* WMo3N4 (C2/m): PET-MAD-S 1.6 (machine-learned potential) (remark: without LO-TO splitting) top optical phonon 629 cm-1